Calculated properties

1. HfZr2S3Se3 (Cm, monoclinic), -0.8% isotropic strain within the (001) plane: rev-vdW-DF2 theoretical energy gap 0.37 eV
2. W2Ta2C3 (C2/m): HSE03 theoretical energy gap 0.00 eV
3. ZrTaSe4 (P-3m1, trigonal): HSE06+D3(BJ) theoretical energy gap 0.00 eV
4. Mg2Ge2BiSb3 (C2, monoclinic): DFT-HSE06 theoretical energy gap 0.60 eV
5. VIr (P4/mmm, tetragonal), in the unit cell of VCu: PBEsol+SOC theoretical energy gap 0.00 eV
6. ScAl6BAs8 (P3m1, trigonal): HISS+SOC theoretical energy gap 0.98 eV
7. PtPd4Ag3Au (Imm2, orthorhombic), +3.38% shear, axes [001] and [100]: DFT-r2SCAN theoretical energy gap 0.00 eV
8. GeSiC (Ima2, orthorhombic): DFT-HSE06 theoretical energy gap 0.00 eV
9. ScAl3C3 (P63/mmc, hexagonal): HSE12s theoretical energy gap 0.77 eV
10. CdZn5Se2Te4 (P3m1, trigonal), in the unit cell of MgZn5Se2Te4: GW (G0W0@r2SCAN) theoretical energy gap 1.44 eV
11. RuIn3 (P42/mnm, tetragonal), -0.75% isotropic strain within the (110) plane: DFT-r2SCAN theoretical energy gap 0.35 eV
12. Sb8Se5STe6 (Cm, monoclinic), +3% axial strain along [100] at fixed cross-section: rev-vdW-DF2 theoretical energy gap 0.33 eV